{"formula": "(0001) surface of β-Si₃N₄ with NH₂ and NH coverages of 6.0 and 6.0 nm⁻²", "case": "Cl atom (bonded to Al; one of 3 alike) of intact adsorbed AlCl3, θ = 0.67 nm⁻²", "xc": "PBEsol ΔSCF on r²SCAN+rVV10 geometries", "remark": "not checked against measurements", "Cl 2p3/2 core-electron binding energy shift (ΔCEBE) relative to Cl bound to Al in an isolated AlCl₃ molecule [eV]": -3.24}
{"formula": "clean Ge(001)-2×1", "case": "reaction GeH4(g) → GeH3* + H* (dissociative adsorption; GeH3 goes to the P atom and H to the Ge atom) at the two atoms of one dimer (bare Ge and bare P), 2.56 nm² cell", "xc": "r²SCAN+rVV10", "remark": "this method missed its lab check on barriers", "E_a from the adsorbed state [eV]": 0.51, "E_TS relative to separated reactants [eV]": 0.18, "reverse barrier [eV]": 1.53}
{"formula": "amorphous Al₂O₃ with 7.2 F/nm²", "case": "reaction AlBr2* + F* + SiBr4(g) → AlBr3* + SiFBr3(g) at a top Al atom (originally bonded to 2 O and 2 F), 1.11 nm² surface cell", "xc": "r²SCAN+rVV10", "remark": "not checked against measurements; a state may be metastable; one patch of a glass that a learned potential made; the surface is metastable, as it has a lower form", "reaction energy of the ligand uptake step [eV]": 0.91}
{"formula": "gaseous Si2F6", "case": "name: hexafluorodisilane", "xc": "r²SCAN-D4//ωB97X-D3(BJ)", "remark": "not checked against measurements", "vertical detachment energy (VDE) of the anion [eV]": 2.39}
{"formula": "the gas-phase ion-pair formation e⁻ + Pt(CO)3 → Pt(CO)2⁻ + CO⁺ + e⁻", "xc": "PBE0-D3(BJ)//ωB97X-D3(BJ)", "remark": "not checked against measurements", "E_th (thermochemical, 0 K) [eV]": 14.02}
{"formula": "amorphous HfO₂ surface with an OH density of 6.7 nm⁻²", "case": "(cyclopentadienyl)tris(dimethylamido)hafnium adsorbed on a full inhibitor layer of hexafluoroacetylacetone (enol) (bound by Hhfac + OH* → C5HO2F6* + H2O; 2.5 per nm²), less one molecule per cell,, 1.19 nm² supercell", "xc": "rev-vdW-DF2//r²SCAN+rVV10", "remark": "not checked against measurements; one patch of a glass that a learned potential made; the reference layer relaxed to a lower form", "energy change on adsorption of the intact molecule (negative if bound) [eV]": -0.82}
{"formula": "[VCl₆]⁻(aq)", "case": "octahedral, spin multiplicity 1", "xc": "B3LYP-D4/C-PCM with no outer waters", "d(V–Cl) [Å]": 2.278}
{"formula": "dissociation of adsorbed Al(C₂H₅)Cl₂ into Al(C₂H₅)Cl* and Cl* on Al-terminated Al₃Ta(110)", "xc": "rev-vdW-DF2", "remark": "this method puts whole depositions too far uphill", "ΔE of reaction with adsorbates at infinite separation [eV]": 0.47}
{"formula": "amorphous InGaZnO₄ (a-InGaZnO₄)", "case": "O atom (bonded to 2 In and 1 Ga; 3.90 Å from the defect) at interstitial H (charge +1; as a hydroxyl; nearest metals In at 2.4 Å, In at 2.6 Å, Ga at 2.9 Å, In at 3.0 Å and Ga at 3.1 Å)", "xc": "LAK on r²SCAN geometries", "remark": "such values missed their lab check; a learned potential made the glass", "NQCC C_Q for ¹⁷O [MHz]": 4.46}
{"formula": "amorphous SiO2 with 4.1 OH per nm²", "case": "surface O atom (bonded to Si, and to Hf of the adsorbate; 0.4 Å below the adsorbate-free surface's top heavy atom) beside the adsorbed product of the step O-H* + Hf(NEtMe)4 → O-Hf(NEtMe)3* + HNEtMe, coverage 0.69 per nm²", "xc": "r²SCAN ΔSCF on r²SCAN+rVV10 geometries", "remark": "its lab check passed, but had no case like this; one small patch, and a learned potential made the glass; the surface is metastable, as it has a lower form; the product may have lower forms", "O 1s core-level binding energy (CLBE, from the surface's pre-adsorption vacuum level, aligned to one measured peak) [eV]": 536.74, "ΔBE(O 1s) vs. the substrate peak [eV]": -1.46, "O 1s CLS in the initial-state approximation, relative to the substrate peak [eV]": -0.83, "O 1s final-state shift vs. the substrate line [eV]": -0.63}
{"formula": "silicon (100)-(2×1) with a single chlorine on each dimer atom", "case": "etch step (*Si)GeCl3 + *Si-Cl → *Si-*Si + GeCl4(g), where the two that stay were already bonded before the step (GeCl4 leaving, with a neighbour's Cl; once the site has reacted with 2 Cl2; Ge in place of the reacting Si atom), 1.18 nm² surface cell", "xc": "HSE06-D3(BJ)//r²SCAN+rVV10", "remark": "not checked against measurements; includes the strain of a crowded layer", "reaction energy to separated products at the most favourable site found [eV]": -0.05, "reaction energy excluding product desorption [eV]": -0.27}
{"formula": "non-crystalline Hf₂Si₂O₅N₂", "case": "reaction Hf-O + H2O → Hf-OH + H-O of one molecule with one Hf-O bond, at one 1.89 Å bond picked as typical, with the attacked Hf bonded to 3 O and 2 N, and the leaving O to 1 Si and 1 Hf at an angle of 157° to the bond", "xc": "PBE0-D3(BJ) on r²SCAN+rVV10 geometries", "remark": "the same calculation in r2SCAN+rVV10 missed its lab check on reaction energies; a learned potential made the glass; the search is unsure in glasses with a metal; the attacked bond doesn't fully break", "energy of reaction from the separated gas molecule and glass, negative when energetically favored [eV]": 0.45}
{"formula": "gaseous HfH2⁻", "case": "doublet, anion of: hafnium dihydride", "xc": "ωB97X-D3(BJ)", "central atom–ligand distance d(Hf–H) [Å]": 1.946, "angle H-Hf-H [deg]": 138}
{"formula": "SiF₃I adsorbed on the Ni/Si-terminated NiSi(111) surface", "xc": "detailed balance with unit sticking on rev-vdW-DF2", "remark": "this method missed its lab check on binding energies", "log10 of the desorption rate constant in s⁻¹ at 200 °C": 12.5, "log10 of the desorption rate constant in s⁻¹ at 300 °C": 13.1, "log10 of the desorption rate constant in s⁻¹ at 400 °C": 13.4}
{"formula": "Si dangling-bond defect of the Si_2O≡Si type near the interface of HfO₂ on Si(001)", "case": "0.4 Å into the Si from interface 1, the upper (001) face of Si against HfO2, total charge 0, reaction: Si• + H2 → Si-H + H", "xc": "LC-ωPBE", "remark": "one path at one site in one model; the released atom ends up bonded, not free; an end point may not be fully relaxed; more than one step, with one saddle converged; the same calculation in HSE06 missed its lab check", "TS energy referenced to the separated reactants, neutral dangling bond and gas-phase H₂ [eV]": 0.95}
{"formula": "surface reaction SiHI_ads → SiI_ads + H_ads on single-crystal Cu(111)", "xc": "rev-vdW-DF2", "remark": "not checked against measurements", "ΔE of reaction with adsorbates at infinite separation [eV]": 0.06}
{"formula": "RuOClF₃···AlCl₂F product complex formed by gas-phase ligand exchange between RuOF₄ and AlCl₃", "case": "S = 0", "xc": "ωB97M-V//ωB97X-D3(BJ)", "remark": "not checked against measurements", "ΔH(298 K) relative to separated reactants [kJ mol⁻¹]": -166.4}
{"formula": "amorphous In-Zn mixed oxide with a molar In-to-Zn ratio of 1:3", "case": "Zn atom (bonded to 4 O; 3.82 Å from the defect) at an O vacancy (charge 0; the missing O was bonded to 1 In and 3 Zn; nearest metals Zn at 1.6 Å, Zn at 1.8 Å, In at 1.9 Å, Zn at 3.1 Å and Zn at 3.2 Å)", "xc": "r²SCAN", "remark": "not checked against measurements; a learned potential made the glass; it may ionize in a larger cell; with the core hole its sign may differ", "ΔE_B(Zn 1s, initial state) with respect to the pristine-film Zn average [eV]": 0.15, "Zn 1s binding energy shift in the initial-state approximation, relative to the same atom without the defect [eV]": 0.14}
{"formula": "gas-phase dissociative electron attachment e⁻ + SiCpMe → SiMe⁻ + Cp", "xc": "PBE0-D3(BJ)//ωB97X-D3(BJ)", "remark": "not checked against measurements", "E_th (thermochemical, 0 K) [eV]": 2.13}
{"formula": "W(110)/a-HfO₂/W(110) MIM structure with 6.2 added oxygen atoms per nm²", "case": "Hf atom (bonded to 6 O at 2.01 to 2.66 Å and 1 W at 2.92 Å; 2.5 Å into the amorphous HfO2 from the electrode's outer plane) in a stack", "xc": "LAK ΔSCF on r²SCAN geometries", "remark": "atoms' shifts narrowly missed their lab check; one small model of the interface; the stack has a lower, rebuilt form; a final state screened by an electron from the metal, up to 1 eV under the poorly screened one; the oxide's binding energies are probably too high", "ΔBE (Hf 4f, Fermi-referenced solid minus vacuum-referenced HfF₄ gas) [eV]": -8.85}
{"formula": "cubic BAs", "sg": "F-43m", "case": "interstitial W", "xc": "HSE06", "remark": "a lower state may be missing; this method missed its lab check on levels", "no-phonon line energy for electron trapping by the defect in charge state +1 [eV]": 1.16, "Franck–Condon shift for electron capture at charge +1 [eV]": 0.13, "mean energy of the phonons coupled to electron capture by a center of charge +1 [meV]": 37, "S (Huang–Rhys, lower bound) for e⁻ capture at q = +1": 3.4, "classical NMP barrier (e⁻ capture, initial charge state +1) [eV]": 2.14, "free-to-bound emission peak (radiative electron capture, initial q = +1) [eV]": 1.03}
{"formula": "R3m InGaZnO₄ with 11.1% of the In atoms replaced by Nb (1.4×10²¹ cm⁻³)", "case": "gallium and zinc occupying different crystal layers, neutral dopant superlattice, r2SCAN cell parameters of the undoped host, site symmetry m (C_s), SOC excluded", "xc": "HSE06 on r²SCAN geometries", "remark": "not checked against measurements; another form is close in energy, and other methods may prefer it", "CBM weight on Nb [%]": 6.6, "conduction-band-edge spin splitting ΔE_c (minority − majority) [eV]": -0.055}
{"formula": "isolated neutral Zn–Sn atom pair", "case": "state: lowest found, energy reference: free atoms", "xc": "scalar-relativistic LDA", "remark": "not checked against measurements", "interatomic potential energy U(r) at r = 2.2 Å [eV]": -0.698, "interatomic potential energy U(r) at r = 2.4 Å [eV]": -1.099}
{"formula": "rutile-type TiO₂ with 2 substitutional Al on the Ti sublattice and 1 vacancy on the O sublattice per 8-formula-unit cell", "case": "lowest arrangement found, (100) film at 0% biaxial strain, space group Cm, the ideal rutile cell's axes, single domain at 0 K and fixed strain", "xc": "PBEsol", "remark": "the same calculation in r2SCAN+rVV10 missed its lab check; r2SCAN+rVV10 missed a lab check of how strain shifts anatase's soft mode; undoped rutile TiO2 comes out much too soft", "induced out-of-plane polarisation at a field of 1 MV/cm, in the softer sense [μC/cm2]": 2.53, "energy-storage density W at 1 MV/cm normal to the film in the softer sense [J/cm³]": 1.27}
{"formula": "the aqueous cleavage of the Si-O bond of SiH(SiH3)2-OH (a cluster model of silicon) by F⁻", "case": "3 further explicit waters, etchant at 1 mol/L, associative path", "xc": "r²SCAN-D4/SMD//B3LYP-D4", "remark": "this method missed its lab check", "ΔG of the reactant complex vs. separated reactants (25 °C) [kJ mol⁻¹]": 15.3, "free energy of the Si–F bond-forming transition state TS1 relative to the isolated reactants at 25 °C [kJ mol⁻¹]": 43.5, "Gibbs energy of the addition intermediate at 25 °C measured from the isolated reactants [kJ mol⁻¹]": 35.0, "ΔG‡ of TS2 (Si–O scission with 2 H transfers, 25 °C) measured from the separated reactants [kJ mol⁻¹]": 75.9, "ΔG(separated reactants → product complex) at 25 °C [kJ mol⁻¹]": 33.9}
{"formula": "wurtzite GaN", "case": "rhenium substituting for gallium (ReGa), spin state with total moment 1 μB for defect charge +1 and 0 μB for defect charge 0", "xc": "DD-r²SCAN", "generalized coordinate change ΔQ, charge states +1/0 [amu^½ Å]": 1.55, "maximum displacement of any atom between the q = +1 and q = 0 geometries [Å]": 0.09}
{"formula": "tetragonal CaGaN", "sg": "P4/nmm", "case": "r²SCAN geometry", "xc": "r²SCAN + SOC", "(ρ₀λ)_a, constant mean free path [×10⁻¹⁶ Ω m²]": 18.5, "product of bulk resistivity and electron mean free path for current along c, with constant mean free path [×10⁻¹⁶ Ω m²]": 99.2, "resistivity scaling figure of merit ρλ (constant-λ approximation, from orientation-averaged σ) [×10⁻¹⁶ Ω m²]": 25.3}
{"formula": "H/RhSi(011) with Si termination (MnP-type, b < a < c setting)", "case": "surface cell area 1.58 nm²", "xc": "RPBE//rev-vdW-DF2", "remark": "not checked against measurements", "adlayer formation energy per adsorbate at 24.0/nm², with gas-phase H₂ as the reference state [eV]": 0.17}
{"formula": "the gas-phase protolysis SiH(CH3)3 + HCl → SiHCl(CH3)2 + CH4", "xc": "PW6B95-D3(BJ)//ωB97X-D3(BJ)", "reaction enthalpy ΔH_r (298 K) [kJ mol⁻¹]": -111.6}
{"formula": "W(CO)₆* → W(CO)₅* + CO* on Si-terminated tetragonal WSi₂(112)", "xc": "optB88-vdW//rev-vdW-DF2", "remark": "this method puts whole depositions too far uphill", "ΔE of reaction with adsorbates at infinite separation [eV]": -0.29}
{"formula": "gaseous Al(C2H5)I2", "case": "partial pressure 10 Pa in 100 Pa of N₂", "xc": "unimolecular rate theory on ωB97M-V//PBE0-D3(BJ)", "remark": "this method missed its lab check on main-group rates", "log10 of the summed rate of all one-step unimolecular decomposition pathways in s⁻¹ at 100 °C": -8.5, "log10 of the summed rate of all one-step unimolecular decomposition pathways in s⁻¹ at 200 °C": -4.0, "log10 of the summed rate of all one-step unimolecular decomposition pathways in s⁻¹ at 300 °C": -1.1, "log10 of the summed rate of all one-step unimolecular decomposition pathways in s⁻¹ at 400 °C": 1.0, "thermal decomposition temperature, defined by k = 0.01 s⁻¹ for total one-step unimolecular decomposition [°C]": 265}
{"formula": "CCHCHCCO adsorbed on the Rh (211) facet", "xc": "rev-vdW-DF2", "net Bader charge of the adsorbate [e]": -0.74, "adsorption-induced work function change at a coverage of one adsorbate per 1.07 nm² [eV]": 0.04, "top harmonic vibrational frequency of the adsorbed species [cm^-1]": 3038}